DFT results

We ran B3LYP-D4/C-PCM on the second intermediate in the aqueous cleavage of the Ge-Ge bond of GeH2-Ge on an edge of a ten-atom cage cut from germanium and capped with H, as on a (100) face (a cluster model of germanium) by F⁻ (3 further explicit waters, etchant at 1 mol/L, direct path with no adduct; at this point: with the bond broken and a new group on the center) and found that its Ge-Ge distance (bond to the leaving group) is 4.219 Å.
We ran r2SCAN+rVV10 on Zr adatom on a free-standing 1T-PtSe2 monolayer with a nearest-neighbour Se divacancy across the layer, one vacancy in the top and one in the bottom face (remark: this method missed its lab check; at its deepest site the atom has taken the place of one Pt, which it pushed off; a lower state that displaces an atom of the sheet isn't counted) and found that its binding energy (at its deepest site, against the free atom, positive if bound) is 8.00 eV, its energy relative to bulk Zr (at its deepest site) is -2.05 eV and its energy relative to an adatom on the pristine sheet (at its deepest site) is -4.40 eV.
When an In atom (bonded to 6 O; to 5 O without the defect; 2.79 Å from the defect) at an O vacancy holding two H (charge +2; as one H on metal and a hydroxyl; the missing O was bonded to 2 In and 1 Ga; nearest metals Ga at 1.8 Å, In at 2.3 Å, In at 2.9 Å, In at 3.7 Å and Ga at 3.7 Å) in amorphous In-Ga-O with In:Ga = 1:1 is calculated with DFT-r2SCAN (remark: not checked against measurements; a learned potential made the glass; without the cell's charged background, about 0.2 eV higher per unit of positive charge; with the core hole its sign may differ), the initial-state In 1s binding-energy shift (relative to its element's mean in the defect-free film) is -0.39 eV and the initial-state In 1s binding-energy shift (relative to the same atom without the defect) is -0.05 eV.
We ran r2SCAN+rVV10 on K_Ga in ordered Ga0.5Al0.5Sb (P-4m2) (alloy with an ordered atomic arrangement) (remark: the spin is unsure) and found that its unpaired electrons (charge 0) is 2, its unpaired electrons (charge -2) is 0.0 and its local moment on the K atom (charge 0, in its PAW sphere) is 0.06 μB.
We ran rev-vdW-DF2//r2SCAN+rVV10 on the reaction O-H* + O-Y(MeCp)2* → (O)2Y(MeCp)* + MeCpH (later ligand exchange; following O-H* + Y(MeCp)3 → O-Y(MeCp)2* + MeCpH; the grafted Y is bonded to one O and one OH of the surface) on amorphous SiO2 with 4.1 × 10¹⁴ OH groups/cm² (in-plane supercell area of 1.45 nm²) (remark: r2SCAN+rVV10 missed its lab check on barriers; one patch of a glass that a learned potential made) and found that its activation barrier (from the start of the path) is 0.66 eV and its reverse barrier (from the adsorbed products) is 0.67 eV.
We ran PBEsol on r2SCAN+rVV10 geometries on a shorted capacitor of polar (Pca21) Hf0.5Zr0.5O2 (001) between Si-ended CoSi2(001) electrodes (8 cation planes thick, ordered alloy, fluorite-type CoSi2 strained to fit the film, abrupt single-domain model, polarization counted from cubic fluorite, with 1/2 O removed for each outermost cation at its top interface) (remark: not checked against measurements; the electrode is strained by up to 5.1%) and found that its difference between the polarities in the two interfaces' mean electron barrier (polarized up minus down) is -0.25 eV and its energy difference between the polarities (polarized up minus down) is 0.17 J/m².
We ran r2SCAN on HSE06 geometries on Au_Si-Al_Si in Si (elemental silicon) (charge 0, spin 1, about C3v symmetry, nucleus: Si with 4 Si at 2.35 to 2.36 Å, 5.94 Å from the atom with the most spin, mean of 6 alike) (remark: the ground state is unsure) and found that its net spin on the atom (in its Voronoi cell) is 0.032 electrons.
We ran r2SCAN-D4//ωB97X-D3(BJ) on the gas-phase ligand-exchange reaction RuF5 + BCl3 → RuClF4 + BCl2F (remark: not checked against measurements) and found that its reaction enthalpy at 298 K is -118.4 kJ/mol.